Simulation summary

crystal  space group  method  modulus of rigidity [GPa]  elastic modulus [GPa]
Ti11Se4  #12  DFT (r2SCAN)  71  179
LuRh3B  #221  DFT (PBEsol)  103  267